Calculated properties

compound; space group; case; functional; result; experiment
lanthanum stannate pyrochlore; -; -; r²SCAN+rVV10; "density 6.80 g/cm³; energy above competing phases -120 meV/atom; cohesive energy 6.10 eV/atom"; -
NbTi4ZrRbSi10As2; Pmm2, no. 25; -; DFT-r2SCAN; "density 4.67 g/cm³; energy above competing phases 35 meV/atom; cohesive energy 5.03 eV/atom; states at Fermi level 0.21 per eV per atom"; -
Ca2Li3PN4; P-3m1, no. 164; -; DFT-r2SCAN; "density 2.87 g/cm³; energy above competing phases 54 meV/atom; cohesive energy 4.12 eV/atom"; -
Ni3CsGe3; P-3m1, no. 164; no spin; r²SCAN+rVV10; "density 6.41 g/cm³; cohesive energy 4.16 eV/atom; states at Fermi level 0.484 per eV per atom"; -
L12 Pt3Hf; Pm-3m, no. 221; -; DFT-r2SCAN; "density 19.78 g/cm³; energy above competing phases -144 meV/atom; cohesive energy 7.01 eV/atom; states at Fermi level 0.05 per eV per atom"; -
SiAs2Te4; P42/m, no. 84; -; r²SCAN+rVV10; "density 4.77 g/cm³; cohesive energy 3.00 eV/atom"; -
SnHfO4; P2/c, no. 13; -; DFT-r2SCAN; "density 8.27 g/cm³; energy above competing phases 29 meV/atom; cohesive energy 6.30 eV/atom"; -
W3V2O14; P1, no. 1; -; r²SCAN+D4; "density 5.62 g/cm³; energy above competing phases 45 meV/atom"; -
CrTeO6; P21, no. 4; -; r²SCAN+rVV10; "density 4.42 g/cm³; energy above competing phases 57 meV/atom; cohesive energy 4.21 eV/atom"; -
α-cesium orthomolybdate; Pnma, no. 62; -; r²SCAN+U+rVV10; "density 4.52 g/cm³; energy above competing phases -149 meV/atom"; density 4.38 g/cm³ (orthorhombic, 298 K)
PbSc; I41/amd, no. 141; -; DFT-r2SCAN; "density 8.63 g/cm³; energy above competing phases -2 meV/atom; cohesive energy 3.94 eV/atom; states at Fermi level 0.32 per eV per atom"; -
CoFe5HfSc2; R-3m, no. 166; -; DFT-r2SCAN; "density 7.72 g/cm³; energy above competing phases 13 meV/atom; cohesive energy 4.96 eV/atom; states at Fermi level 0.41 per eV per atom"; -
Ru4TiBa6CsO18; P3m1, no. 156; -; r²SCAN+rVV10; "density 6.29 g/cm³; cohesive energy 5.59 eV/atom"; -
Si31P2Se31S32; P1, no. 1; -; vdW-DF3-opt2; "density 3.13 g/cm³; energy above competing phases 30 meV/atom"; -
niobium iron antimonide; F-43m, no. 216; -; DFT-r2SCAN; "density 8.64 g/cm³; energy above competing phases -19 meV/atom; cohesive energy 4.80 eV/atom"; -
ZrInCuS3; Pnma, no. 62; -; DFT-r2SCAN; "density 4.59 g/cm³; energy above competing phases 43 meV/atom; cohesive energy 4.57 eV/atom"; -
Pb10Cu3Nb; I4/m, no. 87; -; DFT-r2SCAN; "density 11.10 g/cm³; energy above competing phases 155 meV/atom; cohesive energy 3.16 eV/atom; states at Fermi level 0.50 per eV per atom"; -
IrNiBa2O6; P3m1, no. 156; -; r²SCAN+U; "density 7.62 g/cm³; energy above competing phases 27 meV/atom; states at Fermi level 0.12 per eV per atom"; -
Li4Ru6Ga2Al5; I4/mmm; -; r²SCAN+rVV10; "density 6.07 g/cm³; energy above competing phases 32 meV/atom; cohesive energy 4.69 eV/atom; states at Fermi level 0.64 per eV per atom"; -
AgGa15O16F16; C2; no spin; r²SCAN+rVV10; "density 5.55 g/cm³; cohesive energy 4.58 eV/atom"; -
Ni4GeSi; P21/m, no. 11; -; DFT-r2SCAN; "density 8.35 g/cm³; energy above competing phases 15 meV/atom; cohesive energy 4.92 eV/atom; states at Fermi level 0.48 per eV per atom"; -
Ta17Se3S4; P4/nmm, no. 129; -; r²SCAN+rVV10; "density 13.45 g/cm³; energy above competing phases 28 meV/atom; cohesive energy 7.31 eV/atom; states at Fermi level 0.54 per eV per atom"; -
Ni12GaTe20Cl3; C2/m; -; r²SCAN+rVV10; "density 6.64 g/cm³; energy above competing phases 33 meV/atom; cohesive energy 3.56 eV/atom; states at Fermi level 0.48 per eV per atom"; -
Pd20Th3Ge6; Fm-3m, no. 225; -; DFT-PBEsol; "density 11.33 g/cm³; energy above competing phases 27 meV/atom; states at Fermi level 0.28 per eV per atom"; -